compound; space group; theory; elastic constant (C45) [GPa]; elastic constant (C46) [GPa]; elastic constant (C56) [GPa]
Cu2InAlSeS3; P1; r2SCAN meta-GGA; 0.5; 0.7; 0.2